First-principles data

compound; symmetry; case; theory; calculated band gap Eg [eV]
AgCuAl2; I4/mmm; -; HISS; 0.00
NiSi2; Fm-3m; +1.5% biaxial strain in the (110) plane; DFT (LDA); 0.00
AlB2P3; P3m1, No. 156; -; HLE16; 1.11
Mg2HfO4; Imma, No. 74; -; DFT-HSE06; 5.95